formula	space group	functional	remark	total magnetic moment per atom [μB/atom]
Be6Al6C3Se5S4	P1	r2SCAN	-	0.00
RhSbAs	P2_1/c	r²SCAN+rVV10	-	0.00
Cs6PdTa4Cl4F24	P-1	r²SCAN+rVV10	-	0.00
Li4Ag3Sb2	P3m1	r2SCAN	-	0.00
Tb5Ge3C	P6_3/mcm	r2SCAN	4f moments left out	0.00
Bi13O20	P23	r2SCAN	-	0.00
HfGa	P4/mmm	r2SCAN	-	0.00
ZnGa3SnN5	P2_1	r2SCAN	-	0.00
BiPtO	P4/nmm	r2SCAN	-	0.00
Ti3O4	Pnma	r²SCAN+U	-	0.00
Cu2V2O7	Pnma	r²SCAN+U	-	0.00
MgOsSe4	Pna2_1	r2SCAN	-	0.00
Ta4C3	P6_3/mmc	PBEsol	-	0.00
SbS	P-3m1	rev-vdW-DF2	-	0.00
AlZrTe	P4/nmm	r²SCAN+rVV10	-	0.00
Heusler LiPd2Si	-	r2SCAN	-	0.00